Computed values

Formula & Symmetry & Functional & Bulk modulus [GPa] \\
\hline
rhombohedral Hg4ZnSe5 & R3m, No. 160 & PBEsol & 53 \\